DFT results

compound, space group, theory, ρ_calc [g/cm3], atomization energy per atom [eV/atom]
Mo3RbS3, No. 176, DFT (PBE), 4.75, 4.96